Calculated properties

Task: estimate the hybrid DFT (HSE06) result for Ti₂ScKO₆ [Pmm2, orthorhombic].
Answer: calculated smallest direct gap 4.847 eV

Q: What does HSE06@PBE give for MoSeTe [P6₃mc, hexagonal] (+1.5% biaxial strain in the (0001) plane)?
A: The calculated smallest direct gap is 1.630 eV.

Task: estimate the PBEsol+D3(BJ) result for ordered MgSe₀.₈Te₀.₂ [Imm2, orthorhombic].
Answer: calculated smallest direct gap 1.853 eV

Task: estimate the DFT (LDA) result for Al₂HgS₄ [P4̄2m, tetragonal].
Answer: calculated smallest direct gap 1.644 eV

Task: estimate the PBE0@PBE result for Mo₂WS₆ [P3m1, trigonal] (-1% uniaxial strain along [11-20]).
Answer: calculated smallest direct gap 2.872 eV

Task: estimate the DFT-PBE result for TiPbO₂S [P4/mmm, tetragonal].
Answer: calculated smallest direct gap 0.315 eV

Q: What does HSE06@PBE give for MgZnTe2 [P-4m2] (+2.4% biaxial strain in the (110) plane)?
A: The calculated smallest direct gap is 2.080 eV.

Task: estimate the GW (G0W0 from PBE) result for ordered Ge₀.₂₅Si₀.₇₅O₂ [Cmmm, orthorhombic].
Answer: calculated smallest direct gap 6.199 eV

Task: estimate the DFT-PBE result for orthorhombic CaCsI₃ [Pnma, orthorhombic].
Answer: calculated smallest direct gap 3.527 eV

Task: estimate the DFT (LDA) result for TiSSe [P3m1, trigonal] (on the lattice of SnSSe) (remark: doubtful: the gap is so narrow that the bands may be crossed or inverted).
Answer: calculated smallest direct gap 0.159 eV

Task: estimate the DFT-PBE result for HfSiC₂ [P6₃mc, hexagonal].
Answer: calculated smallest direct gap 1.104 eV

Q: What does DFT-PBE give for BaPbTi2O6 [Pmm2] (+0.8% biaxial strain in the (010) plane) (remark: doubtful: it relaxed to a cell whose proportions differ from the given one's by over 8%)?
A: The calculated smallest direct gap is 2.583 eV.

Task: estimate the DFT (LDA) result for Ge₂Sc₂Te₅ [P3̄m1, trigonal].
Answer: calculated smallest direct gap 0.796 eV

Task: estimate the GW (G0W0 from PBE) result for ordered ScGa₀.₅Al₀.₅O₃ [Cm, monoclinic].
Answer: calculated smallest direct gap 5.393 eV

Task: estimate the DFT (LDA) result for BiGe₂SbTe₅ [P3m1, trigonal].
Answer: calculated smallest direct gap 0.223 eV

Q: What does DFT-PBE give for GeSi₁₁ [Cm, monoclinic] (+2.4% biaxial strain in the (001) plane)?
A: The calculated smallest direct gap is 0.771 eV.